AlRuReO6 [P42nm, No. 102] by PET-OMAD → isochore slope dP/dT at 300 K computed with a machine-learned force field 3.56 MPa/K
BaCu2O2 [I41/amd, No. 141] by PET-OMAD → isochore slope dP/dT at 300 K computed with a machine-learned force field 2.21 MPa/K